| Crystal | Symmetry | Case | Theory | Remark | E_surf [J m⁻²] |
|---|---|---|---|---|---|
| LuO₆RuSr₂ (001) | P2₁/c | - | r2SCAN | may be polar | 1.2 |
| BeCoTa₄ (221) | P4/mcc | non-spin-polarized | r2SCAN | - | 3.0 |